formula	symmetry	theory	lattice constant a [Å]	lattice constant b [Å]	lattice constant c [Å]	density [g/cm³]	mean distance to the nearest neighbour [Å]
BaPtS6	P-1	HSE	5.602	5.971	7.811	3.600	2.228